Calculated properties

Within r²SCAN+rVV10, one V atom on free-standing pristine monolayer 1T-TiS2 (at the transition state for passing through) (remark: the spin state depends on the k-mesh) is found to have a Hirshfeld spin population of V, N↑ − N↓ of 0.68 μB and a net magnetic moment (spin) of 0.13 μB.